formula	case	method	central Al atomic charge (IAO) [e]	IAO charge on the leaving As [e]
TS2 (aqueous Al–As cleavage by OH⁻, AlCl₂(H₂O)-AsH₂ cluster model of AlAs)	3 further explicit waters, etchant at 1 mol/L, hydrolysis; at this point: H transfer	ωB97M-V/SMD//B3LYP-D4	1.25	-0.50